Calculated properties

TiMo2Si3Ge3 [C2] by PBEsol => density of states within about 0.2 eV of the Fermi level 0.401 states/eV per atom
Sr4Te3 [R-3m], under uniaxial strain of -0.8% in the [1-100] direction by HSE12 => calculated band gap 0.00 eV
CSi5 [R32], (0001)-plane biaxial strain: -1% by r²SCAN => volume 16.0 Å³ per atom
Mo2V [I4/mmm] by SCAN => volume 14.7 Å³ per atom
NaAuSe [P63/mmc], on the lattice of NaAuTe by LDA => shear modulus (Hill average) 10.95 GPa, Young's modulus (Hill average) 28.40 GPa, elastic constant C11 65.24 GPa, elastic constant C12 41.19 GPa, elastic constant C13 9.61 GPa, elastic constant C33 17.92 GPa
AuCo4Tb [F-43m] by PET-OMat-S (machine-learned potential) (remark: without LO-TO splitting) => highest zone-center phonon 256 cm⁻¹
CdHg3S3Se [R3m] by SevenNet-0 (machine-learned potential) => formation energy -0.11 eV per atom
HZn2PSe5 [P-1] by r²SCAN => density 4.053 g/cm³, mean distance to the nearest neighbour 2.093 Å, lattice constant a 6.544 Å, lattice constant b 8.020 Å, lattice constant c 9.233 Å, mean distance from the Se site to its first shell of neighbours 2.073 Å